DFT results

Calculations on isolated Cr atom on defective free-standing ML 1T-PtSe$_{2}$ (one V_Se, upper Se sublayer) (at the site where it settles coming from above) with r2SCAN+rVV10 (remark: this method missed its lab check) yield a z − z$_{mid}$, with z$_{mid}$ the mid-plane of the sheet of 1.28 Å. Calculations on CO* dissociation to C* and O* on the Co/Si termination of CoSi(100) with optB88-vdW//rev-vdW-DF2 (remark: not checked against measurements; the surface itself rearranges) yield a Δ$_{r}$E for separately adsorbed species of 1.36 eV. Calculations on an O atom (bonded to 1 In, 1 Ga and 1 Zn; 2.58 Å from the defect) at interstitial H (charge -1; as H on metal; nearest metals Zn at 1.6 Å, Ga at 1.8 Å, Ga at 2.7 Å, In at 3.1 Å and Ga at 3.3 Å) in amorphous InGaZnO4 with r2SCAN meta-GGA (remark: not checked against measurements; a learned potential made the glass; usually not the lowest form at this charge; without the cell's charged background, about 0.2 eV higher per unit of positive charge; with the core hole its sign may differ) yield an O 1s binding energy shift in the initial-state approximation, relative to the O mean in the pristine film of 0.03 eV and an O 1s binding energy shift in the initial-state approximation, relative to the same atom without the defect of -0.26 eV. Calculations on the $\mathrm{C_{Si}}$ defect in beta-silicon nitride (charge state -2, off-center C, free-carrier scattering neglected, defect concentration 1×10²⁰ cm⁻³, directionally averaged) with HSE06 (partly with r2SCAN force constants) + T-matrix and Boltzmann transport (remark: the same calculation in r2SCAN missed its lab check on dopants that give free carriers; the defect's scattering is probably a little low; this method makes the pure crystal's conductivity far too high) yield a lattice thermal conductivity κ$_{L}$ at 300 K for a boundary mean free path of 20 nm of 18.2 W/m-K, a lattice thermal conductivity κ$_{L}$ at 300 K for a boundary mean free path of 100 nm of 36.9 W/m-K and a lattice thermal conductivity κ$_{L}$ at 300 K for a boundary mean free path of 1000 nm of 71.7 W/m-K. Calculations on arsenopyrite-type rhodium diphosphide with rev-vdW-DF2 yield a mean atomic volume of 15.2 Å3/atom. With DD-PBE0, we obtain for N on O's site in amorphous In-Ga-Zn oxide (In:Ga:Zn = 5:1:3) (at an O site originally bonded to Ga at 1.85 Å, Zn at 1.94 Å, Zn at 1.95 Å) (remark: a learned potential made the glass; not checked against measurements, and a related check on crystals missed; one site in one model) a (+/−) CTL below the CBM of 1.08 eV and a (+/−) CTL above the VBM of 1.89 eV. With optB88-vdW//rev-vdW-DF2, we obtain for NHCH2CH2N adsorbed on Al/Ni-terminated NiAl(110) (remark: the same calculation in rev-vdW-DF2 missed its lab check) an E$_{form}$ (ref. NH$_{3}$(g), CH$_{4}$(g), H$_{2}$(g)) of 1.42 eV. Calculations on isolated In atom on a suspended pristine 1T-TiS$_{2}$ monolayer with rev-vdW-DF2 on r2SCAN+rVV10 geometries (remark: the same calculation in r2SCAN+rVV10 missed its lab check) yield a binding energy at the most stable site, relative to the free atom (positive = bound) of 2.90 eV and a ΔE$_{TS}$ for atom permeation, referenced to the gas-phase atom of 1.59 eV. With r2SCAN ΔSCF on r2SCAN+rVV10 geometries, we obtain for a Si atom (in C3H9Si; bonded to 3 C, and to N of the surface) of reacted SiMe3(NMe2) (split into C3H9Si (on N) and C2H6N (on Ta)) on bare cubic TaN(100), distorted (coverage 0.65 per nm²) (remark: not checked against measurements; the thin slab distorts; the surface is metastable, as it has a lower form; the slab is probably too thin, so it may be 0.4 eV off; other products may be lower) a core-level Si 2p3/2 binding-energy shift (relative to Si bonded to N and 3 C in gaseous SiMe3(NMe2), after adding the adsorbate-free surface's work function) of -1.13 eV, an initial-state part of the Si 2p3/2 shift (relative to Si bonded to N and 3 C in gaseous SiMe3(NMe2), after adding the adsorbate-free surface's work function) of 0.94 eV and a final-state (screening) part of the Si 2p3/2 shift (relative to Si bonded to N and 3 C in gaseous SiMe3(NMe2), after adding the adsorbate-free surface's work function) of -2.07 eV. With DFT (PBEsol), we obtain for Cd grain boundary diffusion along the Σ9 (221)[1$\bar{1}$0] symmetric tilt boundary in fcc Cu (remark: the same calculation in r2SCAN missed its lab check) a ΔE$_{seg}$ (reference: most stable solute site in bulk Cu, negative = segregation favored) of -0.40 eV. Calculations on the gas-phase dissociation HfF2(NH3)⁻ (in loosely held pieces) → HfF(NH3) + F⁻ with ωB97M-V//ωB97X-D3(BJ) (remark: not checked against measurements) yield a fragmentation energy at 0 K of 3.55 eV. With r2SCAN meta-GGA, we obtain for $\mathrm{Al_{Zr}}$–$\mathrm{Al_{Hf}}$ in ordered Hf$_{0.5}$Zr$_{0.5}$O$_{2}$ (space group Pc, No. 7) (polar orthorhombic phase, alternating Hf/Zr (001) layers, charge state -2) (remark: such values missed their lab check) an initial-state O 1s core-level binding energy shift relative to the pristine crystal for an atom 1.4 Å from the defect center of -1.17 eV, an initial-state O 1s core-level binding energy shift relative to the pristine crystal for an atom 1.7 Å from the defect center of -0.51 eV, an initial-state O 1s core-level binding energy shift relative to the pristine crystal for an atom 2.2 Å from the defect center of -0.42 eV, an initial-state O 1s core-level binding energy shift relative to the pristine crystal for an atom 2.4 Å from the defect center of -0.47 eV, an initial-state O 1s core-level binding energy shift relative to the pristine crystal for an atom 2.6 Å from the defect center of -0.42 eV and an initial-state O 1s core-level binding energy shift relative to the pristine crystal for an atom 2.7 Å from the defect center of -0.70 eV. With PBE0-D3(BJ), we obtain for gaseous CH3CHCH2 a minimum C–H bond length of 1.080 Å, a maximum C-H bond length of 1.09 Å, a shortest C-C bond length of 1.320 Å and a longest carbon-carbon bond length of 1.49 Å. Calculations on gas-phase abstraction from SiH$_{2}$I$_{2}$ by atomic chlorine to form SiHI$_{2}$ and HCl with CCSD(T)//ωB97X-D3(BJ) (remark: the same calculation in ωB97M-V missed its lab check on activation energies; a lower saddle may exist; its basis overbinds saddles with such heavy atoms, so the barrier is probably too low) yield an enthalpy of activation at 298 K (doublet pathway, from separated reactants) of -2.2 kJ/mol. Calculations on an isolated Kr⁰–Hf⁰ atom pair (state: lowest found, energy reference: free atoms) with scalar-relativistic r2SCAN (remark: not checked against measurements) yield an interatomic potential energy U(r) at r = 0.8 Å of 537.0 eV, an interatomic potential energy U(r) at r = 0.9 Å of 335.4 eV and an interatomic potential energy U(r) at r = 1 Å of 215.1 eV. With transition-state theory on optB88-vdW//r2SCAN+rVV10, we obtain for MoCl5 adsorbed on a full inhibitor layer of acetylacetone (enol) (bound by Hacac → C5H7O2* + ½ H2; 2.7 per nm²), less one molecule per cell, on clean W(110) (1.48 nm² periodic slab, gas held at 10 Pa) (remark: not checked against measurements; with estimated vibrations) a log10 θ$_{mol}$,eq (fractional, non-reactive) at 400 °C of 0.0. Calculations on a (111)-oriented SrTiO$_{3}$/CaTiO$_{3}$ perovskite superlattice (3 and 1 cation planes in turn, stress-free, space group P1, pseudocubic axes a ≤ b ≤ c, single domain at 0 K and fixed strain) with DFT-LDA (remark: the same calculation in r2SCAN+rVV10 missed its lab check; functionals disagree over twofold along one direction; functionals disagree on how polar it is; the cell is polar, so this may be a frozen ferroelectric's response; its symmetry isn't settled; omits the quantum motion that keeps real SrTiO3 non-polar) yield a Tr(ε$_{static}$)/3 of 226, a static k value (out of plane) of 291, a static dielectric constant ε$_{0}$ in the a direction of 329, a static dielectric tensor component ε$_{bb}$ of 143 and a zero-frequency relative permittivity for E ∥ c of 206. With PBEsol at r2SCAN's lattice, we obtain for $\mathrm{H_{i}}$–$\mathrm{H_{i}}$ in rutile (titanium dioxide) (charge +2, C1 symmetry, local vibrational mode: the 3rd highest of 4, a bend or wag of H across its bond to O) (remark: the perfect host has unstable modes in r2SCAN) a harmonic vibrational frequency of 1032 cm⁻¹. Calculations on GaAs (F-43m) with C replacing 1.56% of the Ga atoms (3.4×10²⁰ cm⁻³) (neutral dopants in a periodic supercell, undoped r2SCAN lattice parameters, without SOC) with LAK on r2SCAN geometries (remark: not checked against measurements) yield a valence-band shift ΔE$_{v}$ relative to the undoped crystal, aligned at the host cores of -0.011 eV, a Bloch spectral weight of the VB edge of 98 % and a carbon character of the valence band edge of 0.2 %. With transition-state theory on rev-vdW-DF2//r2SCAN+rVV10 (no better than guessing on published processes), we obtain for the initial uptake of RuO4 after the inhibitor 1,2,4-triazole (100 Pa; a layer with a one-molecule gap in each cell wherever it stays) on bare TiN(100) surface relative to an amorphous Si$_{3}$N$_{4}$ surface with NH$_{2}$ and NH densities of 4.3 and 4.3 nm⁻² (partial pressure of the precursor: 10 Pa) (remark: this method missed its lab check on sticking probabilities; first steps on ideal surfaces, not a film's selectivity; one patch of a glass that a learned potential made; the slab has a lower form; this approach missed its lab check on selectivity; uptake on TiN(100) may be too high) a log10(rate on TiN(100) / rate on Si$_{3}$N$_{4}$) at 150 °C of 9.5 and a log10(rate on TiN(100) / rate on Si$_{3}$N$_{4}$) at 250 °C of 9.0. Calculations on CH$_{3}$NH* dissociation to CH$_{3}$* + NH* on Si-terminated TiSi$_{2}$ (C54) (111) with RPBE//rev-vdW-DF2 (remark: not checked against measurements) yield a Δ$_{r}$E for separately adsorbed species of -0.17 eV. Calculations on Mg on C's site in C (space group Fd-3m) (charge -2, no free-carrier scattering) with PBEsol (partly with r2SCAN force constants) + T-matrix and Boltzmann transport (remark: the same calculation in r2SCAN missed its lab check on dopants that give free carriers; from a small supercell, whose images affect the defect strongly) yield a 300 K lattice thermal conductivity at a defect density of 1E17 cm-3 of 2300 W/m-K, a κ$_{ph}$ (T = 300 K, n$_{def}$ = 1 × 10¹⁸ cm⁻³) of 2160 W/m-K, a lattice thermal conductivity κ$_{l}$ (300 K, 1e19 defects/cm³) of 1540 W/m-K, a lattice thermal conductivity at 300 K for a defect concentration of 1 × 10²⁰ cm⁻³ of 661 W/m-K and a κ$_{lat}$(300 K) at a defect concentration of 1×10²¹ cm⁻³ of 236 W/m-K. With PBEsol (partly with r2SCAN force constants) + T-matrix and Boltzmann transport, we obtain for the $\mathrm{B_{i}}$ defect in bixbyite indium(III) oxide (1E20 defects/cc, defect charge +3, free-carrier scattering off) (remark: the same calculation in r2SCAN missed its lab check on dopants that give free carriers; the defect's scattering is probably a little low) a reduction in lattice thermal conductivity at 300 K of 28 % and an increase in thermal resistivity at 300 K of 30 m K/kW. Calculations on the reaction Al(N(CH3)2)(Me-amd)* → Al(Me-amd)* + N(CH3)2* on Al/Sc-terminated Al3Sc(111) (Me-amd: N,N'-dimethylacetamidinate) with optB88-vdW//rev-vdW-DF2 (remark: this method puts whole depositions too far uphill) yield a Δ$_{r}$E for separately adsorbed species of 0.62 eV.